First-principles data

Calculations on an In atom (bonded to 6 O; 3.78 Å from the defect) at interstitial H (charge -1; as a hydroxyl; nearest metals Zn at 2.4 Å, Zn at 2.5 Å, In at 2.7 Å, In at 2.8 Å and In at 3.0 Å) in In-Zn-O in the amorphous phase (In:Zn at. ratio 2:1) with DFT (r2SCAN) (remark: such values missed their lab check, which had only other elements; a learned potential made the glass; metals trap two of the electrons, and in HSE06 such forms are almost never as stable as charge +1; includes a lasting rearrangement of the glass) yield a quadrupole coupling C_Q of ¹¹⁵In of -254 MHz and a field-gradient asymmetry η of 0.51.